Simulation summary

| formula | system | functional | remark | result |
|---|---|---|---|---|
| amorphous phase of In-Ga-Zn-O with 10:1:1 cation stoichiometry | In atom (neighbours O at 2.13, 2.15, 2.18, 2.36 and 2.41 Å; H at 1.84 Å; nearest metal In at 3.00 Å; 1.84 Å from the defect) at an O vacancy holding one H (charge -1; as H on metal; the missing O was bonded to 3 In; nearest metals In at 1.8 Å, In at 2.2 Å, In at 2.2 Å, In at 2.9 Å and In at 3.6 Å) | HSE06 on r2SCAN geometries | such values missed their lab check, which had only other elements; a learned potential made the glass; it may ionize in a larger cell; metals trap two of the electrons, and in HSE06 such forms are almost never as stable as charge +1 | quadrupole coupling C_Q of ¹¹⁵In 161 MHz; field-gradient asymmetry η 0.28 |
| amorphous In-Zn oxide (In:Zn = 5:1) | In atom (bonded to 5 O; 2.42 Å from the defect) at an O vacancy (charge +2; the missing O was bonded to 4 In; nearest metals In at 2.1 Å, In at 2.4 Å, In at 2.6 Å, In at 3.1 Å and In at 3.1 Å) | r²SCAN | such values missed their lab check, which had only other elements; a learned potential made the glass | quadrupole coupling C_Q of ¹¹⁵In -166 MHz; field-gradient asymmetry η 0.27 |
| amorphous In-Zn-O with In:Zn = 2:1 | In atom (bonded to 5 O; to 4 O without the defect; 3.17 Å from the defect) at an O vacancy (charge +2; the missing O was bonded to 2 In and 1 Zn; nearest metals In at 2.1 Å, Zn at 2.4 Å, In at 3.0 Å, Zn at 3.0 Å and In at 3.2 Å) | LAK on r2SCAN geometries | such values missed their lab check, which had only other elements; a learned potential made the glass; includes a lasting rearrangement of the glass | quadrupole coupling C_Q of ¹¹⁵In -279 MHz |
| amorphous In-Ga-O with In:Ga = 2:1 | In atom (bonded to 5 O at 2.07 to 2.23 Å), undefected host, quenched structure no. 5 | HSE06 on r2SCAN geometries | such values missed their lab check, which had only other elements; a learned potential made the glass; the sign means little, as η is near 1 | quadrupole coupling C_Q of ¹¹⁵In -207 MHz |
| amorphous phase of In-Ga-Zn-O with 3:1:1 cation stoichiometry | In atom (bonded to 5 O at 2.03 to 2.35 Å) (the lower in coupling of 2 such), undefected host, quenched structure no. 7 | HSE06 on r2SCAN geometries | such values missed their lab check, which had only other elements; a learned potential made the glass | quadrupole coupling C_Q of ¹¹⁵In -262 MHz |